Computed values

Calculations on Co2 Fe1 Sb2 Ti2 (space group P-4m2) with r2SCAN+rVV10 yield a density of 8.08 g/cm3, a decomposition energy ΔEd (compound minus competing phases) of 195 meV/atom, an atomisation energy per atom of 4.71 eV atom⁻¹ and an electronic DOS g(EF) of 0.24 per eV per atom.
Calculations on Fe1 O4 Sb1 (space group P2_1/c) with r2SCAN+U yield a density of 6.01 g/cm3. Experimentally, Fe1 O4 Sb1 (rutile, P42/mnm) has a density of 6 g/cm³ (powder).
With PBE+U, we obtain for Cl2 Mn1 (space group I-42d) a calculated direct gap Eg^dir of 4.70 eV.
Calculations on Sb1 Te2 Tl1 (space group P-1) with r2SCAN+rVV10 yield a heat of formation of -0.21 eV atom⁻¹.
Calculations on Sb2 Sn2 Zn1 (space group P-3m1) with r2SCAN meta-GGA yield a density of 6.73 g/cm3, a decomposition energy ΔEd (compound minus competing phases) of 194 meV/atom, an atomisation energy per atom of 2.51 eV atom⁻¹ and an electronic DOS g(EF) of 0.37 per eV per atom.
Calculations on O6 Pb2 Re1 Ti1 (space group C2/m) with r2SCAN meta-GGA yield a mean atomic volume of 12.5 Å³ per atom.
With r2SCAN meta-GGA, we obtain for Al5 Ga4 Lu3 (space group P4/mmm) a compression modulus of 82 GPa.
With DFT (PBE), we obtain for Co5 Ge4 Li3 Mn4 (space group P-43m) a heat of formation of -0.18 eV atom⁻¹.
Calculations on Be2 Os1 (space group P-62m) (no spin) with DFT (PBE) yield a density of 10.52 g/cm3, an atomisation energy per atom of 5.20 eV atom⁻¹ and an electronic DOS g(EF) of 0.39 per eV per atom.
With DFT (PBE), we obtain for Se1 Sn1 Te2 Tl4 (space group I4/mcm) a net spin moment of 0.00 μ_B/atom.
With r2SCAN meta-GGA, we obtain for ordered GdGa0.5Al1.5 (space group R-3m) a mean atomic volume of 20.2 Å³ per atom.
With r2SCAN+rVV10, we obtain for NiC4N4H4 (space group C2/m) a density of 1.69 g/cm3, a decomposition energy ΔEd (compound minus competing phases) of 143 meV/atom, an atomisation energy per atom of 4.98 eV atom⁻¹ and an electronic DOS g(EF) of 0.11 per eV per atom.
Calculations on KBeF3 (space group Pbcm) with r2SCAN+rVV10 yield a mean atomic volume of 12.6 Å³ per atom.
With r2SCAN meta-GGA, we obtain for Cl2 F8 Li2 Mn3 (space group Cm) a calculated VBM–CBM gap of 1.36 eV.
With r2SCAN+U fit to orders, mean field, we obtain for Co1 Mn1 O3 (space group R-3) a mean-field Curie temperature from energy mapping of 277 K.
Calculations on ordered Mg0.5Zn0.5S (space group Pmc2_1) with r2SCAN meta-GGA yield a heat of formation of -1.31 eV atom⁻¹.